Simulation summary

When the complex formed by a missing O atom and a Hf dopant on a Ga site in β-Ga2O3 (on the 6-fold O-coordinated Ga site (mean Ga–O 2.00 Å) and the 4-fold Ga-coordinated O site (mean O–Ga 2.01 Å), magnetic moment 1 μB in the +2 charge state and 0 μB in the +1 state, metastable configuration for charges +2 and +1) is calculated with HSE06 (remark: one charge is never the lowest (negative U); the pair isn't bound at some charges; such values missed their lab check), the FWHM at 0 K of the luminescence from electron capture by a centre of charge +2 is 0.48 eV. When the ligand transfer F* + SiCl(CH3)3 → Cl* + SiF(CH3)3, which hands Cl to a top Li atom (originally bonded to 5 F) on LiF (100) surface (1.18 nm² surface cell) is calculated with rev-vdW-DF2//r2SCAN+rVV10 (remark: r2SCAN+rVV10 missed its lab check on barriers; the product has a lower form), the E_a,overall (largest rise from any state to a later one, incl. desorption) is 1.74 eV. When an O atom (bonded to 3 In and 1 Zn; 2.70 Å from the defect) at interstitial H (charge +1; as a hydroxyl; nearest metals In at 2.6 Å, Ga at 2.7 Å, In at 2.7 Å, In at 2.8 Å and In at 2.8 Å) in amorphous mixed oxide of indium, gallium and zinc in the atomic proportions 3:1:1 is calculated with HSE06 on r2SCAN geometries (remark: such values missed their lab check; a learned potential made the glass), the oxygen-17 quadrupolar coupling C_Q is -2.98 MHz. When the reaction Ni* + 2 F* + 2 SiH4(g) → Ni vacancy + NiH2(g) + 2 SiH3F(g) at a top Ni atom (originally bonded to 5 F) on NiF2 (110) surface (1.20 nm² surface cell) is calculated with ωB97M-V//r2SCAN+rVV10 (remark: r2SCAN+rVV10 missed its lab check on which materials etch; another spin state is close in energy), the total reaction energy per atom removed is 5.15 eV. We ran HSE06 (partly with r2SCAN force constants) + T-matrix and Boltzmann transport on Pb on In's site in zinc-blende InAs (space group F-43m) (charge +1, no free-carrier scattering) (remark: the same calculation in r2SCAN missed its lab check on dopants that give free carriers; the defect's scattering is probably a little low) and found that its k_L (300 K, defect conc. 1e17 cm⁻³) is 27.2 W/m-K, its lattice thermal conductivity (LTC) with 1 × 10^18 defects/cm^3 at T = 300 K is 27.1 W/m-K, its κ_lat(300 K) at a defect concentration of 1×10¹⁹ cm⁻³ is 25.5 W/m-K, its κ_L at 300 K with 1 × 10²⁰ defects/cm³ is 18.8 W/m-K and its k_L (300 K, defect conc. 1e21 cm⁻³) is 9.31 W/m-K. We ran r2SCAN+rVV10 on the etch step (*O)SiF3 + PF3(g) → *OPF2 + SiF4(g) (PF3 breaking the last Si-O back bond; once the site has reacted with 1 HF) on OH-terminated α-quartz SiO2(0001) (geminal silanols, 9.7 OH/nm²) (1.44 nm² surface cell) (remark: not checked against measurements; a better way to the gas may need less) and found that its E_des of the gaseous product is 0.32 eV. We ran r²SCAN on an O atom (bonded to 1 In, 1 Ga and 1 Zn; 2.64 Å from the defect) at interstitial H (charge -1; as H on metal; nearest metals Ga at 1.6 Å, Ga at 1.8 Å, Zn at 2.8 Å, Ga at 3.1 Å and In at 3.2 Å) in amorphous In-Ga-Zn oxide (In:Ga:Zn = 1:4:1) (remark: such values missed their lab check; a learned potential made the glass; usually not the lowest form at this charge; the sign means little, as η is near 1) and found that its oxygen-17 quadrupolar coupling C_Q is 5.14 MHz and its asymmetry parameter η of the electric field gradient tensor is 0.90. We ran B3LYP-D4/C-PCM with 12 explicit outer waters on the [TaO(C2H4NO2)(OH)3]⁻ anion in water (octahedral, singlet, ligand bound by 1 O on N and 1 carbonyl O, protonated at amide N; ligand, in any protonation state: acetohydroxamate) and found that its mean bond length from Ta to the ligand's O on N is 2.129 Å, its mean Ta–O=C bond length is 2.316 Å, its average Ta–O distance to the oxo ligands is 1.794 Å, its mean Ta–O(hydroxido) bond length is 2.000 Å, its H-bond count with outer waters (solute as donor) is 4 and its number of solute–outer water hydrogen bonds with the solute as acceptor is 6.